Computed values

formula  case  method  remark  ¹⁷O quadrupolar coupling constant C_Q [MHz]
amorphous form of InGaZnO4  O atom (bonded to 3 In; 3.34 Å from the defect) at an O vacancy (charge 0; the missing O was bonded to 1 In, 1 Ga and 1 Zn; nearest metals Ga at 1.7 Å, Zn at 1.8 Å, In at 2.4 Å, Zn at 3.2 Å and In at 3.4 Å)  HSE06 on r2SCAN geometries  such values missed their lab check; a learned potential made the glass  5.21